Calculated properties

At the DFT (PBEsol) level, As2K4Zn (space group #166) ((0001) biaxial strain, ε = +2%) (remark: without LO-TO splitting) shows a highest Γ-point phonon frequency of 323 cm⁻¹.